Computed values

Within LDA, CuPRh in P6̄2m (remark: doubtful: it includes the strain energy of another functional's geometry) is found to have a formation energy of -0.2 eV atom⁻¹.

ordered WS₁.₅Se₀.₅ in Cm was studied in optB86b-vdW (remark: doubtful: it includes the strain energy of another functional's geometry), where its formation energy equals -0.9 eV atom⁻¹.

C₂Ge₅Pb in P3m1 was studied in LDA, where its formation energy equals 1.2 eV atom⁻¹.

HfCr2N3 in I4/mmm was studied in PET-OMat-S (machine-learned potential), where its formation energy equals -0.9 eV atom⁻¹.